K4AuCl3 (Pm-3m) / r2SCAN+SOC (remark: doubtful) / conduction-band effective mass: 0.77 m_e
cubic BaSrAlTaO6 (F-43m) / r2SCAN / conduction-band effective mass: 0.88 m_e
monoclinic Rb2InAlS4 (rubidium indium aluminum sulfide) (P2/m) / PBEsol / conduction-band effective mass: 0.34 m_e
monoclinic RbTlI2O6 (Pm) / BLYP / conduction-band effective mass: 0.65 m_e